Simulation summary

ScInO3 [R3c] was studied in DFT (r2SCAN), where its total magnetic moment per atom equals 0.00 μ_B/atom. Within DFT (r2SCAN), TiNb3O6 [R-3] is found to have a total magnetic moment per atom of 0.00 μ_B/atom. Within r2SCAN+U, CrThO3 [Pnma] is found to have a total magnetic moment per atom of 0.00 μ_B/atom. Cs2PdBr4 [C2/m] was studied in DFT (r2SCAN), where its total magnetic moment per atom equals 0.00 μ_B/atom. KSi [I-43m] was studied in DFT (r2SCAN), where its total magnetic moment per atom equals 0.00 μ_B/atom. Within DFT (r2SCAN), Li2Ni5O7 [C2/m] is found to have a total magnetic moment per atom of 0.00 μ_B/atom. Within DFT (r2SCAN), TaRe3 [Fm-3m] is found to have a total magnetic moment per atom of 0.00 μ_B/atom. Y3NiSi3 [Imm2] was studied in DFT (r2SCAN), where its total magnetic moment per atom equals 0.11 μ_B/atom. NiTeSe [P213] was studied in DFT (r2SCAN), where its total magnetic moment per atom equals 0.00 μ_B/atom. Within DFT (r2SCAN), Ti3InC2 MAX phase is found to have a total magnetic moment per atom of 0.00 μ_B/atom. Within DFT (r2SCAN), Sr6CoInSi [Immm] is found to have a total magnetic moment per atom of 0.31 μ_B/atom. InOsO4 [I41md] was studied in DFT (r2SCAN), where its total magnetic moment per atom equals 0.00 μ_B/atom.